DFT results

Calculations on the initial uptake of HfI4 after the inhibitor butanethiol (100 Pa; a layer with a one-molecule gap in each cell wherever it stays) on clean (111) surface of copper in comparison with amorphous SiO2 bearing 4.1 OH per square nanometer (precursor at 10 Pa) with transition-state theory on r2SCAN+rVV10 (no better than guessing on published processes) (remark: this method missed its lab check on sticking probabilities; first steps on ideal surfaces, not a film's selectivity; one patch of a glass that a learned potential made; the limits are for a further step that takes 1 s or no time; the reference surface relaxed to a lower form; the slab has a lower form; this approach missed its lab check on selectivity; uptake on Cu(111) is rough) yield a lower estimate of log10 of the relative uptake rate, Cu(111) vs. SiO2, at T = 150 °C of -15.6, a lower estimate of log10 of the relative uptake rate, Cu(111) vs. SiO2, at T = 250 °C of -15.9, an upper estimate of log10 of the uptake rate on Cu(111) relative to SiO2 at 150 °C of -11.7 and an upper estimate of log10 of the uptake rate on Cu(111) relative to SiO2 at 250 °C of -10.6.